DFT (PBEsol) predicts that perovskite (SrTiO3)_4 containing 1 substitutional Zr at Ti positions (P1 phase, (110) film, biaxial strain of +2%) (remark: not checked against measurements; for one orientation of the dopants) has a minimum Γ-point optical phonon wavenumber (20-atom cell, without LO/TO splitting) of 38 1/cm and a highest optic-mode wavenumber at the Brillouin-zone centre (cell of 20 atoms, LO–TO splitting omitted) of 794 1/cm. DFT (PBEsol) predicts that Al-substituted rutile TiO2 with interstitial hydrogen (8-f.u. supercell, 2 Al_Ti, 2 H_i) (lowest-energy configuration found, zero stress, space group P1) (remark: not checked against measurements) has a minimum Γ-point optical phonon wavenumber (26-atom cell, without LO/TO splitting) of 100 1/cm and a highest optic-mode wavenumber at the Brillouin-zone centre (cell of 26 atoms, LO–TO splitting omitted) of 3191 1/cm. DFT (PBEsol) predicts that a superlattice of alternating (001) layers of rock-salt MgO and CaO ((m, n) = (3, 1) cation layers, stress σ = 0, space group P4/mmm) (remark: not checked against measurements) has a minimum Γ-point optical phonon wavenumber (16-atom cell, without LO/TO splitting) of 136 1/cm and a highest optic-mode wavenumber at the Brillouin-zone centre (cell of 16 atoms, LO–TO splitting omitted) of 612 1/cm. DFT (PBEsol) predicts that a rutile TiO2 supercell (8 formula units) with 1 Hf substituting for Ti ((110) film clamped to the lattice of IrO2, space group Imm2) (remark: not checked against measurements; functionals give different space groups; for one orientation of the dopants) has a minimum Γ-point optical phonon wavenumber (24-atom cell, without LO/TO splitting) of 22 1/cm and a highest optic-mode wavenumber at the Brillouin-zone centre (cell of 24 atoms, LO–TO splitting omitted) of 872 1/cm. DFT (PBEsol) predicts that a rutile TiO2 supercell (8 formula units) with 1 Hf substituting for Ti (pseudomorphic (110) layer on MoO2, Cm symmetry) (remark: not checked against measurements; for one orientation of the dopants) has a minimum Γ-point optical phonon wavenumber (24-atom cell, without LO/TO splitting) of 49 1/cm and a highest optic-mode wavenumber at the Brillouin-zone centre (cell of 24 atoms, LO–TO splitting omitted) of 817 1/cm. DFT (PBEsol) predicts that Al-doped rutile TiO2 with 2 Al replacing Ti and 1 O vacancy per 24 formula units (most stable ordering identified (Cm), optimized at zero stress) (remark: not checked against measurements) has a minimum Γ-point optical phonon wavenumber (71-atom cell, without LO/TO splitting) of 20 1/cm and a highest optic-mode wavenumber at the Brillouin-zone centre (cell of 71 atoms, LO–TO splitting omitted) of 885 1/cm. DFT (PBEsol) predicts that rutile TiO2 ((100) film at -3% biaxial strain, space group Pnnm) (remark: not checked against measurements) has a minimum Γ-point optical phonon wavenumber (24-atom cell, without LO/TO splitting) of 35 1/cm and a highest optic-mode wavenumber at the Brillouin-zone centre (cell of 24 atoms, LO–TO splitting omitted) of 808 1/cm. DFT (PBEsol) gives MgO in the rock-salt structure (coherent (001) epitaxy on NbN, no misfit relaxation, film symmetry I4/mmm) (remark: not checked against measurements) a minimum Γ-point optical phonon wavenumber (16-atom cell, without LO/TO splitting) of 212 1/cm and a highest optic-mode wavenumber at the Brillouin-zone centre (cell of 16 atoms, LO–TO splitting omitted) of 568 1/cm. DFT (PBEsol) predicts that anatase-phase TiO2 in which zirconium replaces 1 of the titanium atoms in 8 formula units (P1 phase, (101) film, biaxial strain of +2%) (remark: not checked against measurements) has a minimum Γ-point optical phonon wavenumber (24-atom cell, without LO/TO splitting) of 52 1/cm and a highest optic-mode wavenumber at the Brillouin-zone centre (cell of 24 atoms, LO–TO splitting omitted) of 811 1/cm. DFT (PBEsol) predicts that perovskite (SrTiO3)_4 containing 1 substitutional Hf at Ti positions ((001) epi layer, fully strained to SrMoO3, sp. gr. P1) (remark: not checked against measurements; for one orientation of the dopants) has a minimum Γ-point optical phonon wavenumber (20-atom cell, without LO/TO splitting) of 34 1/cm and a highest optic-mode wavenumber at the Brillouin-zone centre (cell of 20 atoms, LO–TO splitting omitted) of 824 1/cm. DFT (PBEsol) gives Y-doped rutile TiO2 with 2 Y replacing Ti and 1 O vacancy per 8 formula units (most stable of the arrangements considered, (110) epilayer, 0% equibiaxial strain, symmetry Imm2) (remark: not checked against measurements; for one orientation of the dopants) a minimum Γ-point optical phonon wavenumber (23-atom cell, without LO/TO splitting) of 48 1/cm and a highest optic-mode wavenumber at the Brillouin-zone centre (cell of 23 atoms, LO–TO splitting omitted) of 809 1/cm. DFT (PBEsol) predicts that K/Ta co-substituted Sr3Ti2O7 (Ruddlesden-Popper phase, 1 K replacing Sr and 1 Ta replacing Ti in 2 f.u.) (lowest arrangement found, stress-free, space group Amm2) (remark: not checked against measurements; its symmetry isn't settled; a negative frequency is imaginary) has a minimum Γ-point optical phonon wavenumber (24-atom cell, without LO/TO splitting) of -20 1/cm and a highest optic-mode wavenumber at the Brillouin-zone centre (cell of 24 atoms, LO–TO splitting omitted) of 877 1/cm. DFT (PBEsol) gives MgO in the rock-salt structure ((111)-oriented film under -2% biaxial strain, space group R-3m) (remark: not checked against measurements) a minimum Γ-point optical phonon wavenumber (16-atom cell, without LO/TO splitting) of 288 1/cm and a highest optic-mode wavenumber at the Brillouin-zone centre (cell of 16 atoms, LO–TO splitting omitted) of 582 1/cm. DFT (PBEsol) predicts that a rutile TiO2 supercell (8 formula units) with 1 Sn substituting for Ti (pseudomorphic (110) layer on SnO2, Cm symmetry) (remark: not checked against measurements) has a minimum Γ-point optical phonon wavenumber (24-atom cell, without LO/TO splitting) of 24 1/cm and a highest optic-mode wavenumber at the Brillouin-zone centre (cell of 24 atoms, LO–TO splitting omitted) of 799 1/cm. DFT (PBEsol) predicts that Be-substituted rutile TiO2 with interstitial hydrogen (8-f.u. supercell, 1 Be_Ti, 2 H_i) (lowest-energy configuration found, zero stress, space group P1) (remark: not checked against measurements; the rutile cell is partly reconstructed) has a minimum Γ-point optical phonon wavenumber (26-atom cell, without LO/TO splitting) of 86 1/cm and a highest optic-mode wavenumber at the Brillouin-zone centre (cell of 26 atoms, LO–TO splitting omitted) of 3385 1/cm. DFT (PBEsol) gives anatase TiO2 co-doped with 1 Y and 1 P on Ti sites per 8 formula units (most stable ordering identified (Cm), optimized at zero stress) (remark: not checked against measurements; the anatase cell is partly reconstructed) a minimum Γ-point optical phonon wavenumber (24-atom cell, without LO/TO splitting) of 62 1/cm and a highest optic-mode wavenumber at the Brillouin-zone centre (cell of 24 atoms, LO–TO splitting omitted) of 968 1/cm.